| compound | space group | case | functional | remark | result |
|---|---|---|---|---|---|
| Mg3Ti2 | R-3m, rhombohedral | on the lattice of Mg3Hf2 | r2SCAN+SOC | - | average DOS within approximately ±0.2 eV of the Fermi level 0.723 states/eV per atom |
| Ti2Pt2NiCuAl2 | P-4m2 | - | HSE06 | without LO-TO splitting | maximum zone-center phonon frequency (no LO-TO splitting) 344 cm-1 |